Simulation summary

* kesterite-type Cu₂GeS₄Zn, Si atom occupying a Ge lattice site, 1 out of 4: PET-OMat-S (machine-learned potential) ΔE_sub -0.8 eV
* Co-Au-Cu-Sn compound CoAu₂Cu₃Sn₆ [P3m1], Ni atom occupying a Cu lattice site (next to 1 Co, 1 Cu and 6 Sn), 1 out of 9: PBEsol ΔE_sub -0.4 eV
* BeMgPo₂ [P-4m2]: PBEsol modulus of rigidity (Hill average) 15.98 GPa, modulus of elasticity (Hill average) 42.27 GPa, Hill-averaged Poisson ratio 0.323, polycrystalline longitudinal sound velocity 3.136 km s⁻¹, isotropic aggregate V_S 1.605 km s⁻¹, θ_D from elastic constants 171.9 K
* Ti-Ru-Ir-Al compound Ti₂Ru₃IrAl₂ [P4/mmm], Mo atom occupying a Ru lattice site (next to 4 Al and 4 Ti), 1 out of 12: PBEsol density of states within about 0.4 eV of the Fermi energy 0.479 states/eV per atom
* CaPdPtGe2 [P4/nmm]: SG4 density of states within about 0.2 eV of the Fermi energy 0.452 states/eV per atom
* HfSeTe [P-3m1], two-dimensional (2D) nanosheet, 3-layer slab: r2SCAN+D3(BJ) electron affinity χ 4.8 eV
* zirconium niobium carbide Zr₄NbC₅ [I4/mmm], W atom occupying a Zr lattice site (site 2 of 2), x_W = 25%: r²SCAN cell length a 3.250 Å, c-axis length 22.87 Å, average bond length at the dopant site (6 nearest neighbors) 2.257 Å, lattice volume change on a per-atom basis -4.663 %
* potassium tantalum lead oxide K₃Ta₂PbO₉ [P-3m1], neutral O monovacancy (next to 2 Ta), 30-atom cell, chemical potentials of the pure elements: PBEsol ΔE_f 0.5 eV